First-principles data

bare Ru(0001), reaction BuPO3H2 → C4H10O3P* + H* (by C-H scission; BuPO3H2 = butylphosphonic acid), 1.01 nm² cell | rev-vdW-DF2//r²SCAN+rVV10 (remark: not checked against measurements) | reaction energy (from the separated reactants to the adsorbed products, with the surface annealed) -1.75 eV
methylated amorphous SiO2 with 2.8 × 10¹⁴ Si-CH3/cm² and 1.4 × 10¹⁴ OH/cm² (SiOCH model), reaction OH* + BuCCH → C6H9* + H2O (BuCCH = 1-hexyne), 1.45 nm² supercell | rev-vdW-DF2//r²SCAN+rVV10 (remark: not checked against measurements; one patch of a glass that a learned potential made; the slab may have a lower form) | reaction energy (from the separated reactants to the adsorbed products) 0.05 eV | reaction energy (from the separated reactants to the separated products) 0.25 eV | desorption energy of the gaseous product 0.20 eV
the reaction Rh(acac)(cod)* → Rh(CH3C(O)CHC(CH2)O)(cod)* + H* on Rh(211), acac: acetylacetonate, cod: 1,5-cyclooctadiene | RPBE//rev-vdW-DF2 (remark: this method puts whole depositions too far uphill) | reaction energy (each species adsorbed separately) -0.58 eV
decomposition step of surface-bound cyclic CCCCHCH(O)CH to cyclic CCCCCH(O)CH plus adsorbed H on Mo(110) | optB88-vdW//rev-vdW-DF2 (remark: not checked against measurements) | reaction energy (each species adsorbed separately) -0.12 eV
the reaction CHNH* → CH* + NH* on Si/Ti-terminated Ti5Si3(0001) | RPBE//rev-vdW-DF2 (remark: not checked against measurements; its magnetic state may differ from rev-vdW-DF2's; the program warned about an electronic state) | reaction energy (each species adsorbed separately) -1.08 eV
decomposition step of surface-bound cyclic CH2CH2CH2CH2CH2 to cyclic CH2CH2CH2CH2CH plus adsorbed H on Ir(111) | rev-vdW-DF2 (remark: not checked against measurements) | reaction energy (each species adsorbed separately) -0.14 eV